Computed values

* V_O with added N near the a-HfO2/a-InGa3Zn2O8 interface, 2.5 Å from interface 1 on the amorphous InGa3Zn2O8 side: HSE06 (remark: one site in one model; the glass itself may hold the carrier; includes a wider rearrangement of the stack; this method missed its lab check) +1/0 trap level above the valence band edge of amorphous InGa3Zn2O8 2.31 eV, 0/-1 trap level above the valence band edge of amorphous InGa3Zn2O8 2.52 eV
* interstitial H near the a-Al2O3/a-InGa3Zn2O8 interface, within amorphous InGa3Zn2O8, 0.1 Å off interface 2, attached to 1 O in charge state q = +1, to 1 Ga and 1 In in charge state q = -1: TASK (remark: one site in one model; one charge is only metastable; the glass itself may hold the carrier; includes a wider rearrangement of the stack; the same calculation in HSE06 missed its lab check) +1/-1 trap level above the valence band edge of amorphous InGa3Zn2O8 2.95 eV